First-principles data

According to hybrid DFT (HSE06), the (210) surface of NiHfF6 in Fm-3m (ending in F (out of NiHfF4) over half a plane of F, NiHfF3 (out of NiHfF4) and 2 F, from the bulk band edges) has a conduction band minimum below the vacuum level of 3.32 eV.

At the hybrid DFT (HSE06) level, BiNiTeO₆ (101̄0) in P3̄1c (outermost layer Ni (out of NiTe), subsurface 2 O, 2 O, Te (out of NiTe) and Bi₂O₄, from the bulk band edges) shows a conduction band minimum below the vacuum level of 5.47 eV.

According to r2SCAN+rVV10, the (101) surface of AgInTeSe in I212121 (ending in Te over In, from the bulk band edges) has a conduction band minimum below the vacuum level of 4.92 eV.

According to hybrid DFT (HSE06), BaPdTe (0001) in P6₃/mmc (outermost layer half a plane of Ba, subsurface PdTe, from the bulk band edges) (remark: The ionisation energy lies outside the usual range, so it may be wrong) has a conduction band minimum below the vacuum level of 0.61 eV.

According to hybrid DFT (HSE06), the (10-10) surface of YScO3 in P63/mmc (ending in ScO2 over Y2O2, from the bulk band edges) has a conduction band minimum below the vacuum level of 1.53 eV.

According to hybrid DFT (HSE06), Ag(AsF₆)F (0 0 1) in Pnma (outermost layer 2 F, subsurface F, As (out of AsF₂), F, 2 F (out of AsF₂) and F, from the bulk band edges) (remark: The electron affinity lies outside the usual range, so it may be wrong) has a conduction band minimum below the vacuum level of 9.12 eV.

According to hybrid DFT (HSE06), the (1 0 1̄) surface plane of HfZrO₄ (HZO) in P2₁ (outermost layer 2 O, subsurface O, from the bulk band edges) has a conduction band minimum below the vacuum level of 1.23 eV.

According to DFT (r2SCAN), the (110) surface of Ba2RuH6 in Fm-3m (ending in 2 H over Ba2RuH2, from the bulk band edges) has a conduction band minimum below the vacuum level of 1.65 eV.

According to DFT (r2SCAN), the (10-2) surface of Sr3W2O9 in C2/c (ending in O over O and O, from the bulk band edges) has a conduction band minimum below the vacuum level of 3.69 eV.

According to DFT (r2SCAN), Ba₂CaSeO₆ (1 0 0) in Fm3̄m (outermost layer CaSeO₄, subsurface O, from the bulk band edges) has a conduction band minimum below the vacuum level of 2.64 eV.

At the DFT (r2SCAN) level, Rb₂Co₃S₄ (1 1 2) in Ibam (outermost layer half a plane of Co, subsurface RbS, from the bulk band edges) shows a conduction band minimum below the vacuum level of 3.16 eV.

According to DFT (r2SCAN), Ba₂Ag₂CoO₂Se₂ (0 0 1) in I4/mmm (outermost layer half a plane of Se, subsurface 2 Ag, from the bulk band edges) has a conduction band minimum below the vacuum level of 4.89 eV.

At the hybrid DFT (HSE06) level, Nb₂VO₆ (1 0 0) in P4₂/mnm (outermost layer 3 O, subsurface Nb₂V, from the bulk band edges) shows a conduction band minimum below the vacuum level of 5.37 eV.

At the DFT (r2SCAN) level, Ba₂LaBiO₆ (1 1 1̄) in C2/m (outermost layer O, subsurface LaBiO₂, from the bulk band edges) shows a conduction band minimum below the vacuum level of 2.58 eV.

According to DFT (r2SCAN), tetragonal lutetium pyrogermanate (1 0 1) (outermost layer O, subsurface O, from the bulk band edges) has a conduction band minimum below the vacuum level of 3.37 eV.

At the hybrid DFT (HSE06) level, RhSbS (2 1 0) in P2₁3 (outermost layer 2 Sb, subsurface 2 Rh, from the bulk band edges) shows a conduction band minimum below the vacuum level of 3.98 eV.

At the hybrid DFT (HSE06) level, the (110) surface of MnFeO(BO3) in Pnma (ending in half a plane of O over B, from the bulk band edges) shows a conduction band minimum below the vacuum level of 3.73 eV.

According to hybrid DFT (HSE06), cotunnite-type lead bromide (1 0 1) in Pnma (outermost layer Br, subsurface Pb, from the bulk band edges) has a conduction band minimum below the vacuum level of 3.37 eV.

At the r2SCAN+U level, the (001) surface of SrFe(PO4)F2 in P21/c (ending in O over O (out of SrPO), F, SrP (out of SrPO) and O2F, from the bulk band edges) shows a conduction band minimum below the vacuum level of 5.08 eV.

At the DFT (r2SCAN) level, the (01-11) surface of Mg3Ta6O11 in P-3m1 (ending in half a plane of Mg over Ta4O5, from the bulk band edges) shows a conduction band minimum below the vacuum level of 3.36 eV.

At the hybrid DFT (HSE06) level, Mg₄Te₃Se (0 0 1) in P4̄m2 (outermost layer half a plane of Mg, subsurface Te, Mg, Te, Mg and Se, from the bulk band edges) shows a conduction band minimum below the vacuum level of 3.03 eV.

At the hybrid DFT (HSE06) level, BaMg₂P₂ (1 0 1) in I4/mmm (outermost layer P, subsurface Mg, from the bulk band edges) shows a conduction band minimum below the vacuum level of 3.91 eV.

According to hybrid DFT (HSE06), BiScSe₃ (1 0 1̄) in P2₁/m (outermost layer Se, subsurface Se and Sc, from the bulk band edges) has a conduction band minimum below the vacuum level of 4.27 eV.

At the hybrid DFT (HSE06) level, the (100) surface of Zn2GeSiN4 in P21 (ending in ZnGeN over N, from the bulk band edges) shows a conduction band minimum below the vacuum level of 2.59 eV.

According to r2SCAN+U, the (011) surface of AgMnPO4 in P-1 (ending in 4 O over Mn, from the bulk band edges) has a conduction band minimum below the vacuum level of 4.15 eV.

At the hybrid DFT (HSE06) level, the (1 0 0) surface plane of Cs₂WS₄ (cesium tetrathiotungstate) in Pnma (outermost layer CsS, subsurface CsS₂, from the bulk band edges) shows a conduction band minimum below the vacuum level of 2.65 eV.

At the hybrid DFT (HSE06) level, the (0001) surface of Cr2SeS3 in P3m1 (ending in S over Cr, S and Se, from the bulk band edges) shows a conduction band minimum below the vacuum level of 5.76 eV.

According to hybrid DFT (HSE06), the (1 0 2) surface plane of WO₃ (tungsten trioxide) in P2₁/c (outermost layer O, subsurface O and W, from the bulk band edges) has a conduction band minimum below the vacuum level of 6.72 eV.

According to hybrid DFT (HSE06), the (100) surface of MgZnSe2 in Pmn21 (ending in MgZnSe2 over MgZnSe2, from the bulk band edges) has a conduction band minimum below the vacuum level of 3.51 eV.

At the hybrid DFT (HSE06) level, the (2 0 1̄) surface plane of BaV₂O₆ (barium metavanadate) in C2/m (outermost layer O, subsurface V, from the bulk band edges) shows a conduction band minimum below the vacuum level of 4.83 eV.

At the hybrid DFT (HSE06) level, thenardite-type cadmium orthosilicate (1 1 1) (outermost layer Cd, subsurface O, from the bulk band edges) shows a conduction band minimum below the vacuum level of 3.07 eV.

According to hybrid DFT (HSE06), the (100) surface of Mn4OF6 in P42/nmc (ending in Mn2OF2 over 2 F, from the bulk band edges) has a conduction band minimum below the vacuum level of 1.80 eV.